Computed values

According to WC, Na3Tl3Ga2N6 [P-6] has a mean density of states in a window of roughly ±0.4 eV centred on E_F of 0.557 states/eV per atom.
According to GGA-PBEsol, SrCaPdNiAs4 [P1] (+0.5% [100] uniaxial strain) has a mean density of states in a window of roughly ±0.4 eV centred on E_F of 0.373 states/eV per atom, an E_strained − E_unstrained of 0.089 meV/atom and a stress along the uniaxial loading direction (positive for tension) of 0.344 GPa.
According to SCAN+rVV10, Cu2CoSe3 [Pmmn] has a mean density of states in a window of roughly ±0.4 eV centred on E_F of 0.508 states/eV per atom.
At the LDA level, ordered La4AsSbSe0.5S1.5 [C2/m] shows a mean density of states in a window of roughly ±0.4 eV centred on E_F of 0.385 states/eV per atom.
According to GGA-PBEsol, Y2Mo2O7 pyrochlore (+0.8% [001] uniaxial strain) has a mean density of states in a window of roughly ±0.4 eV centred on E_F of 0.303 states/eV per atom, a degree of spin polarisation around E_F of 83.80 %, a maximum spin magnetic moment on a single atom of 1.075 μ_B, an E_strained − E_unstrained of 0.540 meV/atom and a stress along the uniaxial loading direction (positive for tension) of 1.917 GPa.
According to rVV10, ordered MoReS2.5Te1.5 [P3m1] has a mean density of states in a window of roughly ±0.4 eV centred on E_F of 0.479 states/eV per atom.
According to AM05, W3MoGe2Si6 [Pm] (+2% uniaxial strain along [010]) has a mean density of states in a window of roughly ±0.4 eV centred on E_F of 0.158 states/eV per atom.
According to r²SCAN, Y4GeSe3 [P2/c] has a mean density of states in a window of roughly ±0.4 eV centred on E_F of 0.338 states/eV per atom.
According to r²SCAN, SnHg5S6 [P2/m] has a mean density of states in a window of roughly ±0.4 eV centred on E_F of 0.186 states/eV per atom.
According to rev-vdW-DF2, SnPt4S3Se7 [P3m1] (-1.5% biaxial strain in the (0001) plane) has a mean density of states in a window of roughly ±0.4 eV centred on E_F of 0.221 states/eV per atom, an E_strained − E_unstrained of 4.811 meV/atom and a half-trace of the in-plane stress tensor (compression negative) of -2.491 GPa.
According to r²SCAN, TaVAl6 [Cmmm] (biaxially strained by -2% in the (010) plane) has a mean density of states in a window of roughly ±0.4 eV centred on E_F of 0.191 states/eV per atom and a half-trace of the in-plane stress tensor (compression negative) of -7.805 GPa.
According to LDA, Pt3CuZn4 [Cmcm] has a mean density of states in a window of roughly ±0.4 eV centred on E_F of 0.256 states/eV per atom.
At the revTPSS level, IrMoO5 [Pmma] shows a mean density of states in a window of roughly ±0.4 eV centred on E_F of 0.362 states/eV per atom.
At the GGA-PBEsol level, Ba3Al3CdAu4 [Cm] shows a mean density of states in a window of roughly ±0.4 eV centred on E_F of 0.448 states/eV per atom.
According to HSE, MgCu4P2 [P42/mnm] (remark: doubtful) has a mean density of states in a window of roughly ±0.4 eV centred on E_F of 0.084 states/eV per atom.
At the r2SCAN+rVV10 level, WNb3S7Te [Pm] shows a mean density of states in a window of roughly ±0.4 eV centred on E_F of 0.540 states/eV per atom.
At the r²SCAN level, AuTaNbSb3 [I212121] shows a mean density of states in a window of roughly ±0.4 eV centred on E_F of 0.501 states/eV per atom.
According to GGA-PBEsol, dhcp Co (FM) has a mean density of states in a window of roughly ±0.4 eV centred on E_F of 1.031 states/eV per atom, a degree of spin polarisation around E_F of -54.42 % and a maximum spin magnetic moment on a single atom of 1.605 μ_B. Measurements on Co (phase not stated) find an ordered moment of 1.71 μB (for Co, net of 3d and 4s parts, neutron diffraction).
At the r2SCAN+D3(BJ) level, WMo2NbSe8 [P3m1] shows a mean density of states in a window of roughly ±0.4 eV centred on E_F of 0.221 states/eV per atom, a Hill shear modulus of 33.79 GPa, a Hill-averaged Young's modulus of 83.16 GPa, a C11 of 180.1 GPa, a C12 of 47.92 GPa and a C13 of 11.14 GPa.
According to LDA, Hf3WO8 [P-4m2] has a mean density of states in a window of roughly ±0.4 eV centred on E_F of 0.319 states/eV per atom.
According to GGA-PBEsol, Ca7Bi3O2 [I4/mmm] (+2.4% biaxial strain in (001), no Poisson relaxation) has a mean density of states in a window of roughly ±0.4 eV centred on E_F of 0.464 states/eV per atom, an E_strained − E_unstrained of 10.09 meV/atom and a half-trace of the in-plane stress tensor (compression negative) of 2.567 GPa.
According to GGA-PBEsol, Pt10InPb [Pmmm] has a mean density of states in a window of roughly ±0.4 eV centred on E_F of 0.851 states/eV per atom, a Hill shear modulus of 51.51 GPa, a Hill-averaged Young's modulus of 144.0 GPa, a ν_H of 0.398, a longitudinal sound velocity v_l (polycrystalline) of 3.915 km s⁻¹ and a polycrystalline transverse sound velocity of 1.615 km s⁻¹.
At the r2SCAN+rVV10 level, NbWRe2Te8 [Pmm2] shows a mean density of states in a window of roughly ±0.4 eV centred on E_F of 0.460 states/eV per atom.
At the r²SCAN level, IrNi6AgAl8 [Cmmm] shows a mean density of states in a window of roughly ±0.4 eV centred on E_F of 0.381 states/eV per atom.